r2SCAN + Kubo-Greenwood on PBEsol geometries gives amorphous Ru36Al24C40 (melt-quenched, atoms at rest) (remark: this method missed its lab check on glasses; the true value may be far higher, owing to localization; some light atoms bonded to each other; not fully relaxed; a learned potential made the glass) a residual dc resistivity of 395 μΩ·cm.

r2SCAN + Kubo-Greenwood on PBEsol geometries predicts that randomly distributed substitutional Sb on Al sites in tetragonal CuAl₂ (space group I4/mcm, No. 140) (18% of Al sites, equivalent to 11.9 per 100 total lattice sites, no thermal vibrations, isotropic average) (remark: not fully relaxed) has a ρ_res of 26.6 μΩ·cm and a specific residual resistivity of the defects ρ0/c of 2.2 μΩ cm per % of sites.

r2SCAN + Kubo-Greenwood on PBEsol geometries predicts that randomly distributed substitutional Re on Al sites in cubic RuAl (space group Pm-3m, No. 221) (6% of Al sites, equivalent to 2.8 per 100 total lattice sites, no thermal vibrations, isotropic average) has a ρ_res of 16.8 μΩ·cm and a specific residual resistivity of the defects ρ0/c of 5.9 μΩ cm per % of sites.

LDA + Kubo-Greenwood on PBEsol geometries predicts that randomly distributed substitutional Re on Ti sites in orthorhombic TiSi₂ (space group Fddd, No. 70) (36% of Ti sites, equivalent to 11.9 per 100 total lattice sites, no thermal vibrations, isotropic average) has a ρ_res of 245 μΩ·cm and a specific residual resistivity of the defects ρ0/c of 21 μΩ cm per % of sites.

LDA + Kubo-Greenwood on PBEsol geometries gives randomly placed Mg atoms on Al sites in Al3Sc (space group Pm-3m) (5.8 per 100 lattice sites, or 8% of the Al sites, atoms at rest, averaged over directions) a ρ_res of 10.6 μΩ·cm and a specific residual resistivity of the defects ρ0/c of 1.8 μΩ cm per % of sites.

PBEsol + Kubo-Greenwood predicts that randomly distributed substitutional Ti on Ni sites in orthorhombic NiSi (space group Pnma, No. 62) (6% of Ni sites, equivalent to 3.1 per 100 total lattice sites, no thermal vibrations, isotropic average) has a ρ_res of 110 μΩ·cm and a specific residual resistivity of the defects ρ0/c of 35 μΩ cm per % of sites.

PBEsol + Kubo-Greenwood gives randomly distributed substitutional Ga on Ru sites in hexagonal Ru (space group P6₃/mmc, No. 194) (defect-to-lattice-site ratio 12.0:100, frozen ions, orientationally averaged) a ρ_res of 73.4 μΩ·cm and a specific residual resistivity of the defects ρ0/c of 6.1 μΩ cm per % of sites.

PBEsol + Kubo-Greenwood gives randomly placed S atoms on Al sites in NiAl (space group Pm-3m) (6.1 per 100 lattice sites, or 12% of the Al sites, atoms at rest, averaged over directions) (remark: many defects may have changed form on relaxing; not fully relaxed) a ρ_res of 53.7 μΩ·cm and a specific residual resistivity of the defects ρ0/c of 8.8 μΩ cm per % of sites.

LDA + Kubo-Greenwood on PBEsol geometries gives randomly placed Zn atoms on Al sites in Al (space group Fm-3m) (5.8 per 100 lattice sites, atoms at rest, averaged over directions) (remark: the extrapolation to zero broadening is over 20% unsure) a ρ_res of 1.1 μΩ·cm and a specific residual resistivity of the defects ρ0/c of 0.19 μΩ cm per % of sites.

LDA + Kubo-Greenwood on PBEsol geometries predicts that randomly distributed substitutional Ti on Al sites in cubic RhAl (space group Pm-3m, No. 221) (24% of Al sites, equivalent to 11.8 per 100 total lattice sites, no thermal vibrations, isotropic average) has a ρ_res of 96.7 μΩ·cm and a specific residual resistivity of the defects ρ0/c of 8.2 μΩ cm per % of sites.

PBEsol + Kubo-Greenwood gives randomly placed Si vacancies in Ni2Si (space group Pnma) (12.0 per 100 lattice sites, or 36% of the Si sites, begun with parallel moments, atoms at rest, averaged over directions, two spin channels in parallel) (remark: spin mixing could raise it; the lattice partly rebuilt itself on relaxing; not fully relaxed) a ρ_res of 103 μΩ·cm and a specific residual resistivity of the defects ρ0/c of 8.6 μΩ cm per % of sites.

LDA + Kubo-Greenwood on PBEsol geometries predicts that randomly placed Ni atoms on Al sites in Ni5Al3 (space group Cmmm) (6.2 per 100 lattice sites, or 17% of the Al sites, begun with parallel moments, atoms at rest, averaged over directions, two spin channels in parallel) (remark: spin mixing could raise it) has a ρ_res of 68.0 μΩ·cm and a specific residual resistivity of the defects ρ0/c of 11 μΩ cm per % of sites.

LDA + Kubo-Greenwood on PBEsol geometries predicts that randomly distributed substitutional Re on Cu sites in cubic Cu (space group Fm-3m, No. 225) (defect-to-lattice-site ratio 2.9:100, frozen ions, orientationally averaged) has a ρ_res of 37.5 μΩ·cm and a specific residual resistivity of the defects ρ0/c of 13 μΩ cm per % of sites.

PBEsol + Kubo-Greenwood gives randomly placed W atoms on Ti sites in TiN (space group Fm-3m) (12.0 per 100 lattice sites, or 24% of the Ti sites, atoms at rest, averaged over directions) a ρ_res of 56.7 μΩ·cm and a specific residual resistivity of the defects ρ0/c of 4.7 μΩ cm per % of sites.

r2SCAN + Kubo-Greenwood on PBEsol geometries predicts that randomly distributed substitutional Ti on Al sites in cubic IrAl (space group Pm-3m, No. 221) (12% of Al sites, equivalent to 6.1 per 100 total lattice sites, no thermal vibrations, isotropic average) (remark: over 15% unsure, as the sampled cells differ; spin-orbit coupling, which is left out, would probably raise it; a cell changed shape, which a film might not allow) has a ρ_res of 76.4 μΩ·cm and a specific residual resistivity of the defects ρ0/c of 12 μΩ cm per % of sites.

LDA + Kubo-Greenwood on PBEsol geometries predicts that anti-site disordering in orthorhombic ZrAl (space group Cmcm, No. 63) (direction-averaged, atomic motion neglected, long-range order 0.00, ordered limit 1, random limit 0) (remark: not checked against measurements; the lattice partly rebuilt itself on relaxing; a cell changed shape, which a film might not allow) has a ρ_res of 172 μΩ·cm.

LDA + Kubo-Greenwood on PBEsol geometries gives amorphous Ru36Al54C10 (melt-quenched, atoms at rest) (remark: the same calculation in r2SCAN missed its lab check on glasses; the true value may be far higher, owing to localization; some light atoms bonded to each other; not fully relaxed; a learned potential made the glass) a residual dc resistivity of 373 μΩ·cm.

LDA + Kubo-Greenwood on PBEsol geometries gives anti-site disordering in orthorhombic TiSi (space group Pnma, No. 62) (LRO parameter S = 0.90 (S = 1 ordered, S = 0 random), ferromagnetic starting moments, static lattice, direction-averaged, two-current model with spin channels in parallel) (remark: not checked against measurements; spin mixing could raise it; may be somewhat high, as the method gives the perfect crystal a resistivity too; the host has few or slow carriers, so it may be off severalfold; relaxed without spin) a ρ_res of 168 μΩ·cm.

PBEsol + Kubo-Greenwood predicts that randomly distributed substitutional Ge on Ta sites in cubic Ta (space group Im-3m, No. 229) (defect-to-lattice-site ratio 6.0:100, frozen ions, orientationally averaged) has a ρ_res of 34.2 μΩ·cm and a specific residual resistivity of the defects ρ0/c of 5.7 μΩ cm per % of sites.

LDA + Kubo-Greenwood on PBEsol geometries predicts that randomly distributed substitutional Re on Ir sites in cubic Ir (space group Fm-3m, No. 225) (defect-to-lattice-site ratio 12.0:100, frozen ions, orientationally averaged) (remark: spin-orbit coupling, which is left out, would probably raise it) has a ρ_res of 14.5 μΩ·cm and a specific residual resistivity of the defects ρ0/c of 1.2 μΩ cm per % of sites.

PBEsol + Kubo-Greenwood predicts that amorphous Ru36Al24O40 (melt-quenched, atoms at rest) (remark: the same calculation in r2SCAN missed its lab check on glasses; the true value may be far higher, owing to localization; its elements have begun to separate, so it may depend on the cell's size; a learned potential made the glass) has a residual dc resistivity of 432 μΩ·cm.

LDA + Kubo-Greenwood on PBEsol geometries predicts that random vacancies on the Si sublattice of orthorhombic Co₂Si (space group Pnma, No. 62) (3.1 per 100 lattice sites, i.e. 9% of the Si sublattice, ferromagnetic initialization, static lattice, directionally averaged, two-current model) (remark: may be somewhat high, as the method gives the perfect crystal a resistivity too; spin mixing could raise it; unreliable and perhaps mostly an artifact, as the method gives even the perfect crystal a sizable resistivity; the host has few or slow carriers, so it may be off severalfold; any ferromagnetism of this host is weak, and may not be real) has a ρ_res of 100 μΩ·cm and a specific residual resistivity of the defects ρ0/c of 32 μΩ cm per % of sites.

PBEsol + Kubo-Greenwood gives random vacancies on the Al sublattice of orthorhombic Al₃Ni (space group Pnma, No. 62) (8% of Al sites, equivalent to 6.2 per 100 total lattice sites, no thermal vibrations, isotropic average) (remark: the lattice partly rebuilt itself on relaxing; a cell changed shape, which a film might not allow; not fully relaxed) a ρ_res of 40.5 μΩ·cm and a specific residual resistivity of the defects ρ0/c of 6.5 μΩ cm per % of sites.

LDA + Kubo-Greenwood on PBEsol geometries gives randomly placed interstitial C atoms in CoSi (space group P213) (3.1 per 100 lattice sites, begun with parallel moments, atoms at rest, averaged over directions, two spin channels in parallel) (remark: not checked against measurements; spin mixing could raise it; unreliable and perhaps mostly an artifact, as the method gives even the perfect crystal a sizable resistivity; the host has few or slow carriers, so it may be off severalfold; the interstitials may not be on their most stable site; another site could change it twofold or more) a ρ_res of 395 μΩ·cm and a specific residual resistivity of the defects ρ0/c of 130 μΩ cm per % of sites.